Computed values

According to r2SCAN meta-GGA, AlFe2Ho in No. 166 has a density of 7.80 g/cc, a ΔE vs. competing phases of 31 meV per atom and a D(EF) of 0.61 per eV per atom.